With r2SCAN, we obtain for LiSi2N3 (Cmc21) a cell volume per atom of 9.7 Å³ per atom. With LDA, we obtain for the AlB2-type magnesium diboride (11-20) surface (P6/mmm) (10.6 Å film) a D(E) averaged from about 0.2 eV below to about 0.2 eV above EF of 0.300 states/eV per atom. With HSE06@PBE, we obtain for Al3Ga2In2P7 (I-4m2) a calculated widest band gap in the vicinity of the Fermi level of 2.243 eV and a calculated energy gap between occupied and unoccupied states of 2.243 eV. Calculations on CuTi (P-6m2) with EAM (force field) (remark: doubtful: it relaxed to a cell whose proportions differ from the given one's by over 8%; without LO-TO splitting) yield a top zone-centre optical mode of 282 cm-1. Calculations on the Pb2SSe (100) surface (Pmn21) (4.3 Å film) with LDA yield a valence band maximum below the vacuum level of 5.04 eV. Calculations on the neutral point defect V_W (next to 6 Se) in W2SSe3 (P3m1) (24-atom cell) with HSEsol (remark: doubtful: the moment doesn't fit the electron count, so bands are partly filled on this k-mesh) yield a calculated energy gap between occupied and unoccupied states of 0.000 eV, a net spin magnetisation per cell of 1.5 Bohr magnetons and a maximum atom-resolved spin moment of 0.204 Bohr magnetons. Calculations on the AlBAs2 (11-20) surface (R3m) (3.7 Å film) with PBEsol yield an electron affinity χ of 4.08 eV. With r2SCAN, we obtain for the chromium niobate (100) surface (I-4m2) (5.8 Å film) a net magnetic moment μ of 0.49 Bohr magnetons per atom.